Computed values

crystal; symmetry; case; method; result
BaMn2Ge2(101) slab; I4/mmm, tetragonal; terminated by half a plane of Ba over Mn; DFT-r2SCAN; moment within spheres of topmost atoms (Mn) 4.02 μB
Rb2VO(P2O7); P212121, orthorhombic; (011) surface plane, terminated by O (out of 3 O) over 2 O (out of 3 O) and RbO; r²SCAN+U; moment within spheres of topmost atoms (V) 0.71 μB
YbMo2Al4; I4/mmm; (100) surface, ending in 2 Al over YbMo2; DFT-r2SCAN; moment within spheres of topmost atoms (Yb) 0.20 μB
BaRuO4F(001) slab; P-1, triclinic; terminated by O over F; DFT-r2SCAN; moment within spheres of topmost atoms (Ru) 0.37 μB
GdCu2Si2(101) slab; I4/mmm, tetragonal; terminated by half a plane of Gd over Cu; DFT-r2SCAN; moment within spheres of topmost atoms (Gd) 7.13 μB
W3Fe3N(100) slab; Fd-3m, cubic; terminated by half a plane of Fe2N2 over 2 Fe; DFT-r2SCAN; moment within spheres of topmost atoms (Fe) 3.02 μB
MnNbF6(011) slab; P-1, triclinic; terminated by half a plane of F over 2 F and MnNb; r²SCAN+U; "moment within spheres of topmost atoms (Mn) 4.18 μB; moment within spheres of topmost atoms (Nb) 0.43 μB"
AgRuO3(0001) slab; R-3, rhombohedral; terminated by Ag over 3 O; DFT-r2SCAN; moment within spheres of topmost atoms (Ru) 1.34 μB
L10-ordered MnIr(001) slab; -; terminated by half a plane of Mn over Ir; DFT-r2SCAN; moment within spheres of topmost atoms (Mn) 3.98 μB
C16H12MnN2O4(010) slab; P-1, triclinic; terminated by half a plane of H over half a plane of H and C; r²SCAN+rVV10; moment within spheres of topmost atoms (Mn) 4.13 μB
Sr3IrO6(01-12) slab; R-3, rhombohedral; terminated by Sr over 2 O, Sr and 2 O; DFT-r2SCAN; moment within spheres of topmost atoms (Ir) 1.10 μB
Ba2InIrO6; C2/m; (001) surface, ending in half a plane of In over O; DFT-r2SCAN; moment within spheres of topmost atoms (Ir) 1.00 μB
Ba2RuO2Se2(001) slab; C2/m, monoclinic; terminated by BaSe over O; DFT-r2SCAN; moment within spheres of topmost atoms (Ru) 1.14 μB
Gd4GeO8(010) slab; Pnma, orthorhombic; terminated by half a plane of O over half a plane of Gd, half a plane of Gd, half a plane of O and O; DFT-r2SCAN; moment within spheres of topmost atoms (Gd) 6.77 μB
betaII-lithium iron orthosilicate(010) slab; -; terminated by 2 Li over 2 O; r²SCAN+U; moment within spheres of topmost atoms (Fe) 3.30 μB
Fe2RhPt(111) slab; P4/mmm, tetragonal; terminated by Fe2RhPt over Fe2RhPt; DFT-r2SCAN; moment within spheres of topmost atoms (Fe) 3.45 μB
CaRu2O6(0001) slab; P-31m, trigonal; terminated by half a plane of Ca over 3 O; DFT-r2SCAN; moment within spheres of topmost atoms (Ru) 1.31 μB
Cr2C; Pbcn; (010) surface, ending in C over 2 Cr; DFT-r2SCAN; moment within spheres of topmost atoms (Cr) 2.15 μB
GdBiO3(010) slab; Cm, monoclinic; terminated by Gd over 2 O; DFT-r2SCAN; moment within spheres of topmost atoms (Gd) 6.75 μB
NaCaMn2(HPO4)2(PO4); C2/c, monoclinic; (10-1) surface plane, terminated by O (out of MnPO2) over O, MnPO (out of MnPO2) and O; r²SCAN+U; moment within spheres of topmost atoms (Mn) 4.04 μB
rhodochrosite (manganous carbonate); R-3c, rhombohedral; (10-14) surface plane, terminated by O over MnCO; r²SCAN+U; moment within spheres of topmost atoms (Mn) 4.20 μB
Cs3Cr2Cl9(0001) slab; P63/mmc, hexagonal; terminated by Cs over 3 Cl; r²SCAN+U+rVV10; moment within spheres of topmost atoms (Cr) 2.68 μB
ZrFe6Ge6; P6/mmm; (10-11) surface, ending in 2 Ge over 3 Fe; DFT-r2SCAN; moment within spheres of topmost atoms (Fe) 2.78 μB
CuGeF6(010) slab; P-1, triclinic; terminated by F over 2 F; DFT-r2SCAN; moment within spheres of topmost atoms (Cu) 0.79 μB
Eu5Pb3(211) slab; I4/mcm, tetragonal; terminated by Eu over Eu and Eu; DFT-r2SCAN; moment within spheres of topmost atoms (Eu) 6.99 μB
Fe5Ga2Si(101) slab; I4/mmm, tetragonal; terminated by half a plane of Fe over half a plane of Si, half a plane of Fe and Ga; DFT-r2SCAN; moment within spheres of topmost atoms (Fe) 2.75 μB
Ba4Ir2O9(10-10) slab; P-3m1, trigonal; terminated by half a plane of O over O; DFT-r2SCAN; moment within spheres of topmost atoms (Ir) 0.42 μB
α-manganese(IV) fluoride(101) slab; -; terminated by 2 F (out of 3 F) over F, F (out of 3 F) and Mn; r²SCAN+U; moment within spheres of topmost atoms (Mn) 2.35 μB
AgPd(SO4)2(101) slab; C2/m, monoclinic; terminated by 4 O over S; DFT-r2SCAN; moment within spheres of topmost atoms (Pd) 0.53 μB
AgPdF6(001) slab; P-1, triclinic; terminated by half a plane of Ag over 3 F; DFT-r2SCAN; moment within spheres of topmost atoms (Ag) 0.52 μB
manganese disulphide (MnS2); Pnnm, orthorhombic; (101) surface plane, terminated by S over Mn; DFT-r2SCAN; moment within spheres of topmost atoms (Mn) 3.57 μB
nickel (Ni); P63/mmc, hexagonal; (10-11) surface plane, terminated by half a plane of Ni over Ni and Ni; DFT-r2SCAN; moment within spheres of topmost atoms (Ni) 0.92 μB